## GaAs (#216), periodically ordered alloy containing 1 Sb_As per 8 As lattice sites, modeled as electrically neutral Ga8As7Sb in a F-43m cell
r²SCAN results
remark: good to about 1 Å³
misfit volume per Sb solute atom with respect to the pure host: 11.9 Å³